DFT results

compound; space group; system; theory; remark; result
B2 ZnO; -; -; DFT (r2SCAN); doubtful; average nearest-neighbor distance ⟨dNN⟩ 2.296 Å
Ti2IrGa3; R-3m, no. 166; on the lattice of Hf2IrGa3; DFT (r2SCAN); -; "average nearest-neighbor distance ⟨dNN⟩ 2.706 Å; mean bond length between the Ti site and its 16 nearest neighbours 3.072 Å"
ScIn3Se4Te2; Cm, no. 8; on the lattice of ScSb3Se4Te2; rev-vdW-DF2; -; "average nearest-neighbor distance ⟨dNN⟩ 2.741 Å; In-site bond distance averaged over the first neighbor shell 2.919 Å"
K2AgYb3S6; C2/m, no. 12; -; DFT (r2SCAN); doubtful; "average nearest-neighbor distance ⟨dNN⟩ 2.778 Å; lattice parameter along the a axis 6.902 Å; unit cell dimension b 11.94 Å; unit-cell parameter c 7.266 Å; mean bond length between the Ag site and its 6 nearest neighbours 2.974 Å"
Cr2Mn3Al; P4/mmm, no. 123; +1.5% biaxial strain in the (100) plane, other dimensions held; DFT (r2SCAN); -; "average nearest-neighbor distance ⟨dNN⟩ 2.416 Å; shortest Mn–X distance (X in the first shell) 2.364 Å; distance from Mn to its farthest first-shell neighbor 2.849 Å"
ordered Hg0.6Cd0.4S; R3m, no. 160; on the lattice of Pb3Cd2S5; r2SCAN+rVV10; -; "average nearest-neighbor distance ⟨dNN⟩ 2.500 Å; mean bond length between the Hg site and its 3 nearest neighbours 2.490 Å"
RbVOCl4; C2, no. 5; on the lattice of RbVOBr4; r2SCAN+D3(BJ); -; "average nearest-neighbor distance ⟨dNN⟩ 2.243 Å; Cl-site bond distance averaged over the first neighbor shell 2.279 Å"
Ta2WO8; P1, no. 1; on the lattice of V2WO8; DFT (PBEsol); -; "average nearest-neighbor distance ⟨dNN⟩ 1.821 Å; mean bond length between the Ta site and its 2 nearest neighbours 1.841 Å"
Ba2CdO3; I4/mmm, no. 139; on the lattice of Sr2CdO3; DFT (r2SCAN); -; "average nearest-neighbor distance ⟨dNN⟩ 2.303 Å; mean bond length between the Ba site and its 6 nearest neighbours 2.571 Å"
Lu2CuO4; I4/mmm, no. 139; on the lattice of Gd2CuO4; DFT (PBEsol); -; "average nearest-neighbor distance ⟨dNN⟩ 2.104 Å; mean bond length between the Lu site and its 4 nearest neighbours 2.235 Å"
MoCo4Al5; P4/mmm, no. 123; -3% biaxial strain in the (100) plane, other dimensions held; DFT (r2SCAN); -; "average nearest-neighbor distance ⟨dNN⟩ 2.418 Å; shortest Mo–X distance (X in the first shell) 2.696 Å; distance from Mo to its farthest first-shell neighbor 2.818 Å"
AgBiSiSe4; I-4, no. 82; on the lattice of AgInSiSe4; DFT (r2SCAN); -; "average nearest-neighbor distance ⟨dNN⟩ 2.412 Å; mean bond length between the Bi site and its 4 nearest neighbours 2.823 Å"
MgO; P3m1; on the lattice of ZnO; DFT (r2SCAN); -; "average nearest-neighbor distance ⟨dNN⟩ 1.974 Å; mean bond length between the Mg site and its 4 nearest neighbours 1.976 Å"
Ba2Zn7Sn; P-4m2; on the lattice of Ba2Zn7Al; DFT (r2SCAN); -; "average nearest-neighbor distance ⟨dNN⟩ 2.801 Å; mean bond length between the Sn site and its 4 nearest neighbours 2.725 Å"
FeCo6Ga3; P21/m, no. 11; +3% uniaxial strain along [100], other dimensions held; DFT (PBEsol); -; "average nearest-neighbor distance ⟨dNN⟩ 2.423 Å; shortest Ga–X distance (X in the first shell) 2.423 Å; distance from Ga to its farthest first-shell neighbor 2.920 Å"
Co2Pt; Cmcm; spins up-up-down-down; DFT (PBEsol); -; average nearest-neighbor distance ⟨dNN⟩ 2.519 Å
Cs3MoO3H3; R3, no. 146; on the lattice of Cs3MoO3F3; hybrid DFT (HSE06); -; "average nearest-neighbor distance ⟨dNN⟩ 2.186 Å; H-site bond distance averaged over the first neighbor shell 1.858 Å"
HfTa4N4; I4/m, no. 87; on the lattice of HfZr4N4; DFT (r2SCAN); -; "average nearest-neighbor distance ⟨dNN⟩ 2.210 Å; mean bond length between the Ta site and its 5 nearest neighbours 2.319 Å"
SnSi2O6; C222, no. 21; +2.4% biaxial strain in the (001) plane, other dimensions held; DFT (r2SCAN); -; "average nearest-neighbor distance ⟨dNN⟩ 1.661 Å; shortest O–X distance (X in the first shell) 1.625 Å; distance from O to its farthest first-shell neighbor 1.628 Å"
FrKGaAgCl6; F-43m, no. 216; on the lattice of FrKScAgCl6; hybrid DFT (HSE06); -; "average nearest-neighbor distance ⟨dNN⟩ 2.713 Å; mean bond length between the Ga site and its 6 nearest neighbours 2.407 Å"
Ba2PdS; R-3m, no. 166; on the lattice of Ba2PdSe; hybrid DFT (HSE06); -; "average nearest-neighbor distance ⟨dNN⟩ 3.281 Å; mean bond length between the S site and its 6 nearest neighbours 3.261 Å"
Ta2TiNb12; I4/m, no. 87; -2.25% uniaxial strain along [001], other dimensions held; DFT (r2SCAN); -; "average nearest-neighbor distance ⟨dNN⟩ 2.806 Å; shortest Ta–X distance (X in the first shell) 2.845 Å; distance from Ta to its farthest first-shell neighbor 2.866 Å"
LiSc2OsO6; P21/c, no. 14; +1.5% biaxial strain in the (001) plane, other dimensions held; DFT (r2SCAN); -; "average nearest-neighbor distance ⟨dNN⟩ 1.999 Å; shortest Li–X distance (X in the first shell) 1.988 Å; distance from Li to its farthest first-shell neighbor 2.119 Å"
BaScAuTe3; Cmcm, no. 63; -2.4% biaxial strain in the (001) plane, other dimensions held; hybrid DFT (HSE06); -; "average nearest-neighbor distance ⟨dNN⟩ 2.880 Å; shortest Sc–X distance (X in the first shell) 2.953 Å; distance from Sc to its farthest first-shell neighbor 3.014 Å"